Simulation summary

formula & case & method & remark & result \\
\hline
amorphous phase of In-Ga-Zn-O with 4:2:3 cation stoichiometry & In atom (bonded to 6 O; 3.61 Å from the defect) at interstitial H (charge +1; as a hydroxyl; nearest metals Ga at 2.3 Å, Zn at 2.4 Å, Ga at 2.8 Å, In at 3.1 Å and Zn at 3.2 Å) & r2SCAN meta-GGA & such values missed their lab check, which had only other elements; a learned potential made the glass & nuclear quadrupole interaction constant C_Q(¹¹⁵In) 124 MHz; quadrupolar asymmetry 0.28 \\
reaction of adsorbed Mo(NH$_{2}$)I$_{3}$ to form adsorbed Mo(HI)(NH)I$_{2}$ at the molybdenum/nitrogen-terminated (001) face of beta-phase Mo$_{2}$N & - & rev-vdW-DF2 & this method puts whole depositions too far uphill; the program warned about an electronic state; close to its periodic image, so may depend on the cell's size; a bond is so stretched that an adsorbate may be little more than its pieces & ΔE of reaction with adsorbates at infinite separation 2.11 eV \\